Simulation summary

trigonal Mg5ZnTe6 (P-31m, No. 162) (+2% uniaxial strain along [0001], other dimensions held) was studied in HISS+SOC, where its calculated band gap equals 0.6 eV.

Within DFT-PBEsol, monoclinic YScAl2N4 (C2/m, No. 12) is found to have a bulk modulus of 202 GPa.

orthorhombic Ca2MgTe2S (Immm, No. 71) was studied in DFT-PBEsol (remark: doubtful), where its mean electron mass equals 0.41 electron masses.

BaIn2Ga2 (I4/mmm) (at 4 GPa) was studied in r²SCAN+SOC, where its volume equals 24 Å³ per atom.

VCuAl2 (P4/mmm) was studied in HISS, where its density of states within about 0.2 eV of the Fermi level equals 0.169 states/eV per atom, its mean Fermi velocity equals 6.785 10⁵ m/s, its shear modulus (Hill average) equals 94.53 GPa, its Young's modulus (Hill average) equals 233.2 GPa, its elastic constant C11 equals 262.1 GPa and its elastic constant C12 equals 83.32 GPa.

Within PET-OMAD-S (machine-learned potential), TaNb2Mo5 (I4/mmm) is found to have a lowest optical phonon at the zone centre (negative if imaginary) of 122.8 cm⁻¹.

Within DFT-PBEsol, Pb2Sn2SeTe3 (R-3m) is found to have an energy of formation of -0.4 eV per atom.

BaCaF4 (I41/amd) was studied in hybrid DFT (HSE06), where its volume equals 17 Å³ per atom.

rhombohedral In5NP4 (R3m, No. 160) (+3% uniaxial strain along [0001], other dimensions held) was studied in DFT-PBEsol, where its energy relative to the unstrained cell equals 8.725 meV/atom and its uniaxial stress, positive in tension equals 3.954 GPa.

Within DFT-PBEsol, MgIn2SeS3 (P1) is found to have a bulk modulus of 30 GPa.

Ag3BiSe4 (P-43m) was studied in hybrid DFT (HSE06), where its calculated band gap equals 0.0 eV.

MoTlOCl4 (C2) was studied in optPBE-vdW, where its largest spin moment on one atom equals 0.792 μB.

Within WC, orthorhombic LiTlBr2 (Cmcm, No. 63) is found to have a mean electron mass of 0.50 electron masses.

Within MACE-MPA-0 (machine-learned potential), YPdAg4 (F-43m) is found to have a bulk modulus of 93 GPa.

tetragonal Mg5ZnO6 (P4/mmm, No. 123) (+3% biaxial strain in the (001) plane) was studied in mTASK, where its calculated smallest direct gap equals 5.611 eV.

La2IrAg (R3m) was studied in PET-OMat-S (machine-learned potential), where its elastic constant C44 equals 23.55 GPa, its Poisson's ratio (Hill average) equals 0.316, its longitudinal speed of sound in a polycrystal equals 2.985 km/s, its transverse speed of sound in a polycrystal equals 1.549 km/s and its elastic Debye temperature equals 166.9 K.

tetragonal InAuSb2 (P-4m2, No. 115) was studied in DFT (r2SCAN), where its volume equals 32 Å³ per atom.

Within TASK, tetragonal Na2MgH4 (I4/mmm, No. 139) is found to have a calculated smallest direct gap of 6.525 eV.

monoclinic BeZn3Se4 (Pm, No. 6) (+2.4% biaxial strain in the (010) plane) was studied in r²SCAN+D3(BJ)-ATM, where its calculated band gap equals 2.0 eV.

trigonal Ba3PbTa2O9 (P-3m1, No. 164) was studied in DFT-PBEsol, where its lowest optical phonon at the zone centre (negative if imaginary) equals -111.9 cm⁻¹, its mean electronic relative permittivity equals 5.128, its long-wavelength refractive index (mean over directions) equals 2.264 and its birefringence (extraordinary less ordinary index) equals -0.050.

Within HSE06+D3(BJ), LuBrI2 (P21/m) (-0.75% biaxial strain in the (010) plane) is found to have a calculated band gap of 3.3 eV.

tetragonal ZrCdAg2 (I-4m2, No. 119) was studied in PET-OMAD-S (machine-learned potential), where its elastic constant C44 equals 62.31 GPa and its Poisson's ratio (Hill average) equals 0.383.

Within DFT-PBEsol, CsRbSn2O3 (R-3m) is found to have a lowest optical phonon at the zone centre (negative if imaginary) of 45.05 cm⁻¹.

Rb2K2Au4Se3S (Imm2) was studied in hybrid DFT (HSE06) (remark: doubtful: it includes the strain energy of another functional's geometry), where its energy of mixing from RbKAu2S2 and RbKAu2Se2 in the Amm2 structure equals 2.841 meV/atom.